{"compound": "AgCuS (010) surface", "space_group": "Cmcm", "system": "slab thickness = 13.7 Å", "method": "DFT-PBE", "ionization energy [eV]": 4.77}
{"compound": "h-MgO (0001) surface", "system": "slab thickness = 8.5 Å", "method": "DFT-HSE06", "ionization energy [eV]": 6.68, "measured": "MgO (Fm-3m): ionisation energy = 9.1 eV (UPS)"}
{"compound": "SnSSe", "space_group": "C2/m", "system": "two-dimensional (2D) nanosheet, 2-layer stack", "method": "DFT-HSE06", "ionization energy [eV]": 6.69}
{"compound": "Si3H", "system": "two-dimensional (2D) nanosheet", "method": "RPBE", "ionization energy [eV]": 4.61}
{"compound": "ScSb3Se2Te4", "system": "two-dimensional (2D) nanosheet", "method": "revPBE", "remark": "doubtful", "ionization energy [eV]": 4.72}
{"compound": "NaCl-type CaSe (001) surface", "system": "slab thickness = 11.9 Å", "method": "DFT-PBE", "ionization energy [eV]": 4.82}
{"compound": "HfS3", "space_group": "P21/m", "system": "two-dimensional (2D) nanosheet, 2-layer stack", "method": "PBE0@PBE", "ionization energy [eV]": 6.82}
{"compound": "GaAlO3 (11-20) surface", "space_group": "R3c", "system": "slab thickness = 4.9 Å", "method": "PBE+D3", "ionization energy [eV]": 6.75}
{"compound": "Mg2Sn", "system": "(111) slab, film thickness ~12 Å", "method": "PW91", "ionization energy [eV]": 3.40}
{"compound": "HfSnO4 (010) surface", "space_group": "Cmmm", "system": "slab thickness = 10.4 Å", "method": "r2SCAN+rVV10", "ionization energy [eV]": 7.29}
{"compound": "kawazulite (Bi2Te2Se)", "system": "two-dimensional (2D) nanosheet, 2-layer stack", "method": "vdW-DF2", "ionization energy [eV]": 5.55}
{"compound": "ScVAs2Br2", "space_group": "Pm", "system": "two-dimensional (2D) nanosheet, 1-layer slab", "method": "rev-vdW-DF2", "remark": "doubtful", "ionization energy [eV]": 5.33}